First-principles data

4H-tin disulfide, free-standing 2D crystal, thickness 1 layer by r2SCAN+D3(BJ) => ionization potential (IP) 7.1 eV; vs measured: SnS2 (P-3m1): ionisation energy 6.44 eV (single crystal, 300 K, slight surface contamination, possible band bending, XPS)
GeSb2STe3 (R3m), sheet, 1 layer by DFT-LDA (remark: doubtful) => ionization potential (IP) 5.2 eV